Calculated properties

## BaTiS3 (barium titanium sulfide) (R-3c, #167)
DFT-LDA results
remark: doubtful: it includes the strain energy of another functional's geometry
energy of formation: -1.82 eV/atom